Relaxed structures from a DFT study of the ligand transfer F* + Zn(C2H5)2 → C2H5* + ZnF(C2H5), which hands C2H5 to a top Zr atom (originally bonded to 6 F) on β-ZrF4(-111)

They can include metastable forms and reference structures, such as a clean host or a free molecule. Learned potentials proposed many of the starting structures, and made any amorphous part.

A slab (C4F108H10ZnZr27), relaxed in r2SCAN+rVV10 with the first 40 atoms held:
150
Lattice="12.5928 0 0 -5.6259 14.2797 0 0 0 27.5" pbc="T T F"
F 6.562 5.092 6
F 6.148 13.282 6.017
F -0.37 8.184 6.238
F 1.135 10.67 6.421
F 6.27 8.835 6.526
F -0.159 4.394 6.559
F 0.443 13.901 6.705
F 3.51 0.959 6.776
F 0.489 1.557 6.794
F 4.364 11.042 6.801
F -3.847 11.376 6.829
F 8.179 2.036 6.931
F 2.119 6.652 6.933
F -2.265 6.295 7.135
F 5.268 2.695 7.272
Zr 12.093 0.12 7.498
Zr 0.02 9.569 7.461
F -1.667 10.677 7.642
F 10.385 1.208 7.726
Zr 5.885 4.556 7.659
F 4.163 5.598 7.713
Zr 5.387 9.849 7.846
Zr 4.942 0.502 7.925
Zr -1.109 5.087 8.024
F 9.955 3.728 8.215
F 3.912 8.376 8.154
F -2.123 13.208 8.306
F -4.617 13.315 8.34
F 6.993 10.913 8.529
F 7.528 3.866 8.616
F 1.436 8.527 8.563
Zr -3.421 11.593 8.655
F 5.202 13.104 8.728
Zr 8.681 2.07 8.759
F 0.542 6.084 8.799
Zr 2.582 6.747 8.757
F -1.248 8.412 8.835
F 6.688 1.378 8.873
F 6.454 6.139 8.859
F 0.396 10.797 9.154
F 6.276 8.592 9.334
F -0.283 3.622 9.375
F -3.405 9.604 9.401
F 8.811 0.097 9.463
F -0.174 0.95 9.477
F 4.396 10.834 9.53
F 0.05 13.418 9.471
F 4.041 1.564 9.567
F 5.014 3.987 9.569
F 2.643 4.79 9.676
F -1.963 6.073 9.757
F 4.332 6.814 10.074
F 8.293 7.266 10.131
F 10.352 2.159 10.176
F -1.766 11.545 10.168
F 2.146 12.145 10.181
F 1.726 2.496 10.372
Zr -2.417 7.991 10.415
Zr 4.074 12.693 10.382
F -4.278 12.042 10.615
Zr 6.247 7.139 10.721
F 7.936 2.64 10.808
Zr 3.615 3.169 10.765
F 1.871 7.262 10.808
Zr 0.133 11.918 10.833
Zr -0.32 2.31 10.96
F -0.485 7.884 11.143
F 5.958 12.783 11.111
F 6.798 5.163 11.226
F 0.801 9.944 11.433
F 5.644 8.982 11.599
F 5.588 2.812 11.654
F -0.859 4.257 11.722
F -2.535 9.363 11.836
F 0.305 0.486 11.873
F -0.496 13.787 11.86
F 3.731 14.069 11.898
F 4.019 11.326 11.981
F 9.224 4.314 12.129
F 3.507 4.619 12.146
F -2.541 6.713 12.132
F 3.46 1.708 12.188
F 3.123 8.945 12.193
F -3.103 13.616 12.308
F 5.05 6.664 12.425
F 7.471 7.386 12.404
F 10.872 1.933 12.518
Zr 7.283 3.624 12.49
Zr 1.077 8.19 12.488
F -1.007 11.409 12.516
F 1.437 12.134 12.494
Zr 7.555 12.772 12.511
F 0.902 2.793 12.643
F 6.296 11.145 13.097
F -3.771 11.177 13.088
F -0.119 6.514 13.183
Zr -1.764 5.158 13.325
Zr 4.734 9.733 13.267
F 8.163 2.008 13.409
F 2.334 6.722 13.389
Zr 4.098 0.046 13.533
F -0.722 8.888 13.551
F 5.59 13.564 13.573
F 5.542 4.234 13.659
F 7.782 5.182 13.845
Zr 9.906 0.716 13.877
F 1.585 9.669 13.937
Zr 4.064 5.738 14.042
Zr -2.108 10.386 13.985
F 9.12 8.754 14.119
F 5.101 1.519 14.225
F 6.468 8.883 14.2
F -4.701 13.285 14.317
F 2.891 13.493 14.281
F 10.109 3.701 14.378
F 2.73 4.023 14.412
F -0.1 4.363 14.448
F 4.105 8.187 14.357
F -2.134 12.617 14.45
F 0.253 13.387 14.371
F 2.468 1.16 14.475
Zr 7.783 7.235 14.509
F 3.626 10.969 14.464
F 9.799 6.372 14.636
Zr 1.589 11.781 14.559
F -0.499 1.562 14.675
Zr 1.134 2.705 14.743
F 5.897 6.437 14.852
F -0.246 10.961 14.937
H 7.051 10.95 15.633
F 9.68 1.118 15.69
F 3.575 5.939 15.842
F -2.604 10.41 15.813
H 5.481 12.841 16.226
F 7.906 7.46 16.363
F 1.9 11.936 16.4
H 3.168 0.096 16.581
F 1.225 2.873 16.611
C 6.988 11.32 16.664
H 4.785 11.319 16.778
C 5.635 11.998 16.907
H -0.952 12.334 16.94
Zn -4.074 12.472 16.953
H 7.086 10.434 17.302
C -2.619 13.671 17.407
C -1.303 12.966 17.757
H 5.557 12.4 17.919
H -0.502 13.675 17.991
H 2.69 0.02 18.247
H -1.417 12.315 18.626

A slab (C4F108H10ZnZr27), relaxed in r2SCAN+rVV10 with the first 40 atoms held:
150
Lattice="12.5928 0 0 -5.6259 14.2797 0 0 0 27.5" pbc="T T F"
F 6.562 5.092 6
F 6.148 13.282 6.017
F -0.37 8.184 6.238
F 1.135 10.67 6.421
F 6.27 8.835 6.526
F -0.159 4.394 6.559
F 0.443 13.901 6.705
F 3.51 0.959 6.776
F 0.489 1.557 6.794
F 4.364 11.042 6.801
F -3.847 11.376 6.829
F 8.179 2.036 6.931
F 2.119 6.652 6.933
F -2.265 6.295 7.135
F 5.268 2.695 7.272
Zr 12.093 0.12 7.498
Zr 0.02 9.569 7.461
F -1.667 10.677 7.642
F 10.385 1.208 7.726
Zr 5.885 4.556 7.659
F 4.163 5.598 7.713
Zr 5.387 9.849 7.846
Zr 4.942 0.502 7.925
Zr -1.109 5.087 8.024
F 9.955 3.728 8.215
F 3.912 8.376 8.154
F -2.123 13.208 8.306
F -4.617 13.315 8.34
F 6.993 10.913 8.529
F 7.528 3.866 8.616
F 1.436 8.527 8.563
Zr -3.421 11.593 8.655
F 5.202 13.104 8.728
Zr 8.681 2.07 8.759
F 0.542 6.084 8.799
Zr 2.582 6.747 8.757
F -1.248 8.412 8.835
F 6.688 1.378 8.873
F 6.454 6.139 8.859
F 0.396 10.797 9.154
F 6.27 8.6 9.346
F -0.284 3.621 9.376
F -3.405 9.606 9.398
F 8.811 0.096 9.463
F -0.175 0.949 9.482
F 4.397 10.835 9.532
F 0.052 13.414 9.465
F 4.041 1.563 9.571
F 5.011 3.989 9.567
F 2.639 4.789 9.676
F -1.963 6.069 9.757
F 4.329 6.81 10.072
F 8.291 7.269 10.128
F 10.351 2.16 10.182
F -1.768 11.548 10.173
F 2.144 12.142 10.186
F 1.724 2.495 10.372
Zr -2.417 7.987 10.415
Zr 4.073 12.692 10.381
F -4.283 12.046 10.603
Zr 6.244 7.138 10.724
F 7.933 2.635 10.807
Zr 3.612 3.173 10.763
F 1.881 7.277 10.816
Zr 0.131 11.917 10.834
Zr -0.322 2.313 10.963
F -0.484 7.877 11.146
F 5.957 12.827 11.101
F 6.801 5.159 11.223
F 0.795 9.944 11.438
F 5.609 8.959 11.617
F 5.582 2.812 11.65
F -0.859 4.256 11.723
F -2.532 9.364 11.826
F -0.496 13.789 11.847
F 0.31 0.498 11.886
F 3.715 14.068 11.9
F 4.035 11.341 11.987
F 9.227 4.302 12.133
F 3.501 4.618 12.147
F -2.54 6.706 12.133
F 3.449 1.719 12.195
F 3.108 8.976 12.241
F -3.106 13.63 12.293
F 5.053 6.645 12.427
F 7.475 7.38 12.398
F 10.875 1.922 12.529
Zr 7.281 3.62 12.488
Zr 1.072 8.194 12.499
F -1.001 11.411 12.525
F 1.434 12.134 12.498
Zr -5.031 12.777 12.485
F 0.907 2.8 12.647
F 6.334 11.131 13.006
F -3.755 11.186 13.054
F -0.117 6.514 13.192
Zr -1.761 5.153 13.331
Zr 4.749 9.755 13.297
F 8.159 2.001 13.409
F 2.342 6.731 13.401
Zr 4.099 0.06 13.52
F -0.739 8.889 13.555
F 5.578 13.545 13.587
F 5.545 4.228 13.66
F 7.786 5.176 13.843
Zr 9.89 0.699 13.87
Zr 4.069 5.734 14.046
F 1.541 9.668 13.966
Zr -2.122 10.394 13.989
F 9.136 8.74 14.103
F 5.115 1.525 14.212
F 6.5 8.883 14.182
F -4.71 13.243 14.314
F 2.872 13.491 14.286
F 10.111 3.697 14.384
F 2.747 4.019 14.415
F -0.097 4.358 14.444
F 4.131 8.198 14.371
F -2.139 12.645 14.434
F 0.24 13.391 14.362
F 2.485 1.147 14.509
Zr 7.79 7.23 14.501
F 3.572 10.976 14.457
F 9.801 6.365 14.643
Zr 1.553 11.775 14.561
F -0.47 1.548 14.684
Zr 1.145 2.701 14.745
F 5.905 6.434 14.85
F -0.292 10.967 14.974
H 6.002 11.321 15.336
F 9.697 1.095 15.689
F 3.584 5.942 15.847
F -2.725 10.467 15.782
F 7.906 7.48 16.354
C 6.241 11.193 16.401
F 1.834 11.979 16.404
H 6.558 10.153 16.539
F 1.215 2.935 16.608
Zn -4.841 12.368 16.768
H -2.568 13.387 16.775
H 4.193 10.798 17.105
H 4.619 12.502 17.069
H 1.854 0.326 17.159
C 5.014 11.502 17.266
C -3.46 13.577 17.381
H 5.256 11.463 18.331
C -3.115 13.456 18.869
H -2.765 12.452 19.12
H -2.326 14.155 19.166
H -3.979 13.662 19.504

A slab (C4F108H10ZnZr27), relaxed in r2SCAN+rVV10 with the first 40 atoms held:
150
Lattice="12.5928 0 0 -5.6259 14.2797 0 0 0 27.5" pbc="T T F"
F 6.562 5.092 6
F 6.148 13.282 6.017
F -0.37 8.184 6.238
F 1.135 10.67 6.421
F 6.27 8.835 6.526
F -0.159 4.394 6.559
F 0.443 13.901 6.705
F 3.51 0.959 6.776
F 0.489 1.557 6.794
F 4.364 11.042 6.801
F -3.847 11.376 6.829
F 8.179 2.036 6.931
F 2.119 6.652 6.933
F -2.265 6.295 7.135
F 5.268 2.695 7.272
Zr 12.093 0.12 7.498
Zr 0.02 9.569 7.461
F -1.667 10.677 7.642
F 10.385 1.208 7.726
Zr 5.885 4.556 7.659
F 4.163 5.598 7.713
Zr 5.387 9.849 7.846
Zr 4.942 0.502 7.925
Zr -1.109 5.087 8.024
F 9.955 3.728 8.215
F 3.912 8.376 8.154
F -2.123 13.208 8.306
F -4.617 13.315 8.34
F 6.993 10.913 8.529
F 7.528 3.866 8.616
F 1.436 8.527 8.563
Zr -3.421 11.593 8.655
F 5.202 13.104 8.728
Zr 8.681 2.07 8.759
F 0.542 6.084 8.799
Zr 2.582 6.747 8.757
F -1.248 8.412 8.835
F 6.688 1.378 8.873
F 6.454 6.139 8.859
F 0.396 10.797 9.154
F -0.287 3.62 9.379
F 6.268 8.603 9.35
F -3.405 9.607 9.393
F 8.81 0.096 9.458
F -0.178 0.948 9.486
F 4.39 10.836 9.523
F 0.049 13.411 9.465
F 4.039 1.562 9.569
F 5.009 3.988 9.565
F 2.636 4.789 9.671
F -1.964 6.068 9.755
F 4.33 6.806 10.074
F 8.29 7.269 10.123
F 10.35 2.158 10.192
F -1.771 11.547 10.182
F 2.139 12.145 10.188
F 1.722 2.494 10.367
Zr -2.419 7.987 10.414
Zr 4.07 12.691 10.374
F -4.288 12.046 10.601
Zr 6.243 7.138 10.725
F 7.931 2.629 10.807
Zr 3.609 3.173 10.76
F 1.883 7.285 10.817
Zr 0.128 11.917 10.838
Zr -0.32 2.313 10.969
F -0.487 7.873 11.147
F 5.953 12.862 11.099
F 6.799 5.157 11.218
F 0.774 9.947 11.444
F 5.58 2.809 11.646
F 5.598 8.955 11.621
F -0.865 4.254 11.722
F -2.54 9.363 11.821
F -0.487 13.792 11.847
F 0.328 0.506 11.894
F 3.689 14.063 11.898
F 4.052 11.344 11.968
F 9.224 4.295 12.135
F 3.509 4.627 12.132
F -2.541 6.699 12.131
F 3.446 1.718 12.192
F 3.095 8.994 12.257
F -3.102 13.624 12.295
F 5.054 6.647 12.429
F 7.477 7.373 12.394
F 10.884 1.905 12.545
Zr 7.276 3.622 12.483
Zr 1.066 8.193 12.502
F 1.437 12.125 12.5
Zr -5.03 12.783 12.477
F 0.913 2.815 12.646
F -1.005 11.431 12.55
F 6.348 11.126 12.964
F -3.747 11.194 13.051
F -0.115 6.519 13.194
Zr -1.76 5.15 13.331
Zr 4.754 9.766 13.3
F 8.146 2.003 13.417
F 2.347 6.737 13.399
Zr 4.1 0.059 13.518
F -0.764 8.892 13.557
F 5.564 13.547 13.584
F 5.548 4.228 13.655
F 7.786 5.175 13.842
Zr 9.855 0.681 13.856
Zr 4.069 5.733 14.045
F 1.501 9.651 13.981
Zr -2.135 10.396 14.003
F 9.129 8.739 14.108
F 5.123 1.522 14.206
F 6.511 8.873 14.18
F -4.732 13.219 14.317
F 2.841 13.494 14.29
F 10.115 3.695 14.388
F 2.778 4.024 14.397
F -0.091 4.364 14.438
F 4.136 8.22 14.379
F 3.514 10.981 14.39
F 0.231 13.385 14.369
F 2.498 1.155 14.506
Zr 7.791 7.22 14.501
F -2.153 12.68 14.476
F 9.808 6.365 14.637
Zr 1.523 11.761 14.562
F -0.421 1.548 14.715
Zr 1.16 2.716 14.748
F 5.902 6.433 14.854
F -0.315 10.966 15.007
H 6.174 10.976 15.22
F 9.735 1.066 15.686
F 3.575 5.96 15.841
F -2.749 10.468 15.788
H 4.912 11.697 16.23
C 5.899 11.227 16.254
F 7.94 7.404 16.361
F 1.897 11.937 16.394
F 1.27 3.033 16.596
H 1.811 0.232 16.745
H 5.177 9.218 16.809
Zn 7.188 12.585 16.787
C 5.884 9.984 17.148
H 6.866 9.513 17.206
C -4.267 13.938 17.561
H -0.208 1.107 18.057
H -3.429 13.445 18.067
H 5.595 10.245 18.168
C 0.628 0.591 18.535
H 1.289 1.363 18.938
H 0.218 0.039 19.384

A slab (C2F107H5Zr27), relaxed in r2SCAN+rVV10 with the first 40 atoms held:
141
Lattice="12.5928 0 0 -5.6259 14.2797 0 0 0 27.5" pbc="T T F"
F 6.562 5.092 6
F 6.148 13.282 6.017
F -0.37 8.184 6.238
F 1.135 10.67 6.421
F 6.27 8.835 6.526
F -0.159 4.394 6.559
F 0.443 13.901 6.705
F 3.51 0.959 6.776
F 0.489 1.557 6.794
F 4.364 11.042 6.801
F -3.847 11.376 6.829
F 8.179 2.036 6.931
F 2.119 6.652 6.933
F -2.265 6.295 7.135
F 5.268 2.695 7.272
Zr 12.093 0.12 7.498
Zr 0.02 9.569 7.461
F -1.667 10.677 7.642
F 10.385 1.208 7.726
Zr 5.885 4.556 7.659
F 4.163 5.598 7.713
Zr 5.387 9.849 7.846
Zr 4.942 0.502 7.925
Zr -1.109 5.087 8.024
F 9.955 3.728 8.215
F 3.912 8.376 8.154
F -2.123 13.208 8.306
F -4.617 13.315 8.34
F 6.993 10.913 8.529
F 7.528 3.866 8.616
F 1.436 8.527 8.563
Zr -3.421 11.593 8.655
F 5.202 13.104 8.728
Zr 8.681 2.07 8.759
F 0.542 6.084 8.799
Zr 2.582 6.747 8.757
F -1.248 8.412 8.835
F 6.688 1.378 8.873
F 6.454 6.139 8.859
F 0.396 10.797 9.154
F 6.254 8.593 9.346
F -0.092 1.074 9.389
F -0.297 3.658 9.404
F -3.427 9.628 9.404
F 8.809 0.096 9.537
F 3.998 1.576 9.539
F 4.349 10.809 9.51
F 0.042 13.428 9.5
F 5.024 3.992 9.557
F 2.656 4.785 9.65
F -1.962 6.098 9.754
F 4.324 6.819 10.088
F 8.282 7.284 10.132
F -1.784 11.515 10.144
F 10.36 2.134 10.15
F 2.137 12.142 10.175
Zr -2.428 8.003 10.43
Zr 4.056 12.655 10.375
F 1.713 2.576 10.502
Zr 6.239 7.133 10.742
F -4.179 12.147 10.695
F 7.939 2.627 10.79
Zr 3.641 3.18 10.764
F 1.833 7.247 10.813
Zr 0.108 11.899 10.836
Zr -0.333 2.326 10.989
F 6.006 12.368 10.993
F 6.797 5.163 11.246
F -0.504 7.982 11.159
F 0.855 9.973 11.447
F 5.6 2.819 11.617
F 5.668 9.01 11.617
F 0.02 0.312 11.654
F -0.8 4.265 11.736
F -0.759 13.694 11.84
F -2.636 9.384 11.859
F 4.099 13.995 11.926
F 3.945 11.302 12.003
F 9.234 4.311 12.075
F 3.536 4.651 12.099
F -2.535 6.73 12.116
F 3.482 1.67 12.165
F 3.14 8.877 12.179
F 7.476 7.419 12.408
Zr 7.433 12.706 12.41
F 10.796 2.017 12.492
Zr 7.313 3.593 12.496
F 5.042 6.694 12.458
Zr 1.076 8.177 12.503
F -1.038 11.339 12.488
F 1.383 12.251 12.47
F 0.784 2.479 12.792
F -3.516 13.821 12.79
F -0.119 6.551 13.16
F 6.249 11.168 13.203
Zr -1.796 5.136 13.331
Zr 4.69 9.683 13.287
F -3.852 11.325 13.261
F 8.252 1.967 13.351
F 2.347 6.716 13.406
Zr 4.142 0.165 13.59
F 5.587 4.214 13.639
F -0.731 8.916 13.588
F 5.993 13.599 13.736
F 7.799 5.205 13.801
F 1.623 9.721 13.896
Zr 10.054 0.78 13.951
F 5.395 1.551 14.011
Zr -2.095 10.412 14.032
Zr 4.052 5.659 14.059
F 9.083 8.827 14.166
F 6.44 8.887 14.223
F 3.072 13.445 14.198
F -0.238 4.33 14.348
F 9.944 3.76 14.399
F 2.879 3.948 14.356
F 4.057 8.238 14.44
F -2.069 12.678 14.449
F 0.32 13.448 14.39
Zr 7.777 7.238 14.509
F 3.672 10.968 14.521
Zr 1.648 11.831 14.529
F 2.77 1.278 14.616
F 9.793 6.428 14.614
F 11.777 1.656 14.717
F 5.899 6.425 14.844
F -0.198 11.015 14.903
Zr 1.122 2.709 14.983
F 9.436 1.144 15.68
F 3.585 5.923 15.851
F -2.522 10.441 15.86
H 0.95 0.188 16.153
F 1.219 3.933 16.417
F 7.889 7.464 16.364
F 1.913 12.04 16.37
C 1.031 1.188 16.602
H 2.031 1.254 17.054
H 11.542 1.407 17.214
C -0.049 1.425 17.648
H 0.083 2.393 18.133
H -0.03 0.661 18.432

A slab (C4F108H10ZnZr27), relaxed in r2SCAN+rVV10 with the first 40 atoms held:
150
Lattice="12.5928 0 0 -5.6259 14.2797 0 0 0 27.5" pbc="T T F"
F 6.562 5.092 6
F 6.148 13.282 6.017
F -0.37 8.184 6.238
F 1.135 10.67 6.421
F 6.27 8.835 6.526
F -0.159 4.394 6.559
F 0.443 13.901 6.705
F 3.51 0.959 6.776
F 0.489 1.557 6.794
F 4.364 11.042 6.801
F -3.847 11.376 6.829
F 8.179 2.036 6.931
F 2.119 6.652 6.933
F -2.265 6.295 7.135
F 5.268 2.695 7.272
Zr 12.093 0.12 7.498
Zr 0.02 9.569 7.461
F -1.667 10.677 7.642
F 10.385 1.208 7.726
Zr 5.885 4.556 7.659
F 4.163 5.598 7.713
Zr 5.387 9.849 7.846
Zr 4.942 0.502 7.925
Zr -1.109 5.087 8.024
F 9.955 3.728 8.215
F 3.912 8.376 8.154
F -2.123 13.208 8.306
F -4.617 13.315 8.34
F 6.993 10.913 8.529
F 7.528 3.866 8.616
F 1.436 8.527 8.563
Zr -3.421 11.593 8.655
F 5.202 13.104 8.728
Zr 8.681 2.07 8.759
F 0.542 6.084 8.799
Zr 2.582 6.747 8.757
F -1.248 8.412 8.835
F 6.688 1.378 8.873
F 6.454 6.139 8.859
F 0.396 10.797 9.154
F 6.273 8.594 9.338
F -0.285 3.623 9.377
F -3.406 9.604 9.402
F 8.813 0.097 9.465
F -0.173 0.952 9.474
F 4.398 10.832 9.533
F 0.047 13.425 9.481
F 4.039 1.567 9.565
F 5.012 3.989 9.57
F 2.644 4.792 9.676
F -1.964 6.074 9.758
F 4.332 6.816 10.074
F 8.291 7.267 10.137
F 10.351 2.158 10.177
F -1.765 11.545 10.167
F 2.148 12.144 10.179
F 1.724 2.5 10.376
Zr -2.418 7.99 10.412
Zr 4.076 12.691 10.383
F -4.275 12.046 10.613
Zr 6.245 7.14 10.725
F 7.936 2.641 10.808
Zr 3.615 3.169 10.767
F 1.87 7.257 10.807
Zr 0.137 11.916 10.833
Zr -0.322 2.309 10.961
F -0.486 7.892 11.141
F 5.96 12.767 11.112
F 6.798 5.165 11.229
F 0.831 9.939 11.421
F 5.655 8.987 11.609
F 5.588 2.816 11.651
F -0.862 4.254 11.724
F -2.539 9.357 11.84
F 0.302 0.483 11.865
F -0.513 13.766 11.88
F 3.734 14.066 11.899
F 4.015 11.324 11.99
F 9.221 4.318 12.128
F 3.502 4.62 12.148
F -2.546 6.716 12.132
F 3.462 1.708 12.188
F 3.133 8.937 12.194
F -3.105 13.626 12.308
F 5.046 6.666 12.423
F 7.464 7.387 12.414
F 10.87 1.93 12.521
Zr 7.281 3.622 12.491
Zr 1.081 8.191 12.484
F -0.983 11.36 12.5
F 1.44 12.139 12.495
Zr 7.56 12.77 12.51
F 0.895 2.791 12.647
F -3.783 11.161 13.073
F 6.29 11.153 13.124
F -0.121 6.505 13.168
Zr -1.768 5.163 13.322
Zr 4.734 9.735 13.274
F 8.166 2.008 13.407
F 2.329 6.724 13.393
Zr 4.091 0.052 13.554
F -0.712 8.877 13.552
F 5.603 13.573 13.566
F 5.536 4.239 13.659
Zr 9.905 0.712 13.879
F 7.782 5.178 13.853
F 1.593 9.675 13.931
Zr 4.063 5.742 14.044
Zr -2.108 10.374 13.971
F 9.117 8.748 14.115
F 5.133 1.526 14.186
F 6.469 8.894 14.226
F -4.68 13.296 14.311
F 2.895 13.489 14.281
F 10.112 3.705 14.377
F 2.722 4.032 14.416
F 4.106 8.181 14.358
F -2.133 12.561 14.385
F 0.247 13.382 14.378
F 2.463 1.18 14.466
F -0.101 4.374 14.463
Zr 7.781 7.233 14.514
F 3.635 10.966 14.488
F 9.798 6.374 14.639
Zr 1.585 11.778 14.559
F -0.503 1.569 14.684
Zr 1.123 2.72 14.747
F 5.896 6.437 14.853
F -0.244 10.955 14.943
F 9.665 1.134 15.685
F 3.579 5.939 15.846
F -2.598 10.395 15.804
H 7.188 11.126 15.876
H 5.949 13.349 16.137
H 3.609 0.095 16.248
F 7.906 7.457 16.369
F 1.888 11.951 16.402
F 1.246 2.839 16.619
C 7.172 11.679 16.825
H 4.994 12.003 16.763
Zn -3.743 12.643 16.904
C 5.925 12.566 16.899
H -1.266 12.949 16.942
C -2.09 13.658 17.084
H 7.143 10.917 17.61
H 5.845 13.073 17.864
C 3.719 0.149 18.394
H 4.678 0.673 18.437
H 2.934 0.894 18.538
H -1.943 13.755 19.253

A slab (C4F108H10ZnZr27), relaxed in r2SCAN+rVV10 with the first 40 atoms held:
150
Lattice="12.5928 0 0 -5.6259 14.2797 0 0 0 27.5" pbc="T T F"
F 6.562 5.092 6
F 6.148 13.282 6.017
F -0.37 8.184 6.238
F 1.135 10.67 6.421
F 6.27 8.835 6.526
F -0.159 4.394 6.559
F 0.443 13.901 6.705
F 3.51 0.959 6.776
F 0.489 1.557 6.794
F 4.364 11.042 6.801
F -3.847 11.376 6.829
F 8.179 2.036 6.931
F 2.119 6.652 6.933
F -2.265 6.295 7.135
F 5.268 2.695 7.272
Zr 12.093 0.12 7.498
Zr 0.02 9.569 7.461
F -1.667 10.677 7.642
F 10.385 1.208 7.726
Zr 5.885 4.556 7.659
F 4.163 5.598 7.713
Zr 5.387 9.849 7.846
Zr 4.942 0.502 7.925
Zr -1.109 5.087 8.024
F 9.955 3.728 8.215
F 3.912 8.376 8.154
F -2.123 13.208 8.306
F -4.617 13.315 8.34
F 6.993 10.913 8.529
F 7.528 3.866 8.616
F 1.436 8.527 8.563
Zr -3.421 11.593 8.655
F 5.202 13.104 8.728
Zr 8.681 2.07 8.759
F 0.542 6.084 8.799
Zr 2.582 6.747 8.757
F -1.248 8.412 8.835
F 6.688 1.378 8.873
F 6.454 6.139 8.859
F 0.396 10.797 9.154
F 6.275 8.592 9.336
F -0.288 3.624 9.379
F -3.406 9.604 9.401
F 8.814 0.097 9.466
F -0.177 0.952 9.475
F 4.397 10.833 9.533
F 0.048 13.422 9.476
F 4.038 1.567 9.565
F 5.009 3.991 9.567
F 2.64 4.792 9.676
F -1.965 6.073 9.757
F 4.33 6.815 10.072
F 8.292 7.267 10.134
F 10.35 2.16 10.181
F -1.764 11.545 10.171
F 2.147 12.144 10.182
F 1.722 2.5 10.372
Zr -2.418 7.99 10.413
Zr 4.076 12.691 10.383
F -4.275 12.047 10.611
Zr 6.246 7.136 10.721
F 7.933 2.637 10.808
Zr 3.612 3.17 10.766
F 1.872 7.26 10.809
Zr 0.135 11.919 10.836
Zr -0.322 2.309 10.962
F -0.486 7.88 11.142
F 5.96 12.789 11.108
F 6.805 5.162 11.229
F 0.81 9.938 11.428
F 5.585 2.824 11.646
F 5.641 8.979 11.602
F -0.86 4.253 11.729
F -2.528 9.367 11.832
F 0.318 0.488 11.864
F -0.502 13.767 11.874
F 3.723 14.063 11.902
F 4.021 11.327 11.987
F 9.226 4.308 12.132
F 3.501 4.62 12.149
F -2.548 6.714 12.133
F 3.454 1.709 12.186
F 3.122 8.947 12.2
F -3.088 13.616 12.305
F 5.05 6.659 12.42
F 7.465 7.39 12.407
F 10.876 1.92 12.526
Zr 7.279 3.617 12.492
Zr 1.077 8.188 12.485
F -0.99 11.384 12.516
F 1.444 12.125 12.497
Zr -5.03 12.776 12.507
F 0.902 2.794 12.648
F 6.299 11.148 13.091
F -3.776 11.172 13.08
F -0.123 6.509 13.179
Zr -1.769 5.161 13.325
Zr 4.738 9.735 13.271
F 8.172 2.004 13.405
F 2.328 6.721 13.392
F -0.721 8.882 13.55
Zr 4.095 0.051 13.552
F 5.604 13.564 13.563
F 5.537 4.24 13.659
F 7.784 5.179 13.848
Zr 9.9 0.699 13.877
F 1.581 9.666 13.941
Zr 4.065 5.745 14.042
Zr -2.11 10.378 13.975
F 5.184 1.521 14.119
F 9.115 8.748 14.091
F 6.469 8.894 14.211
F 4.112 8.172 14.348
F -4.675 13.318 14.298
F 2.893 13.477 14.287
F 10.113 3.711 14.389
F 2.732 4.032 14.416
F -2.139 12.579 14.433
F 0.25 13.368 14.377
F 2.493 1.181 14.487
F -0.096 4.371 14.462
Zr 7.784 7.235 14.508
F 3.629 10.956 14.482
F 9.796 6.378 14.642
Zr 1.579 11.765 14.562
F -0.487 1.565 14.687
Zr 1.133 2.718 14.743
F 5.901 6.439 14.853
F -0.254 10.949 14.958
H 7 11.19 15.597
F 9.665 1.136 15.681
F 3.583 5.94 15.846
F -2.617 10.362 15.807
H -1.462 14.223 16.089
H 6.067 13.515 16.194
F 7.906 7.494 16.358
F 1.892 11.939 16.403
H 4.858 12.247 16.424
F 1.248 2.86 16.616
C 6.947 11.564 16.626
C 5.835 12.611 16.764
C 3.893 0.074 17.147
Zn -3.895 12.267 17.077
H 3.161 0.882 17.196
H 6.729 10.692 17.253
H 4.81 0.429 17.628
H -1.473 12.276 17.665
C -2.247 13.047 17.745
H 5.704 12.924 17.802
H -2.398 13.2 18.821
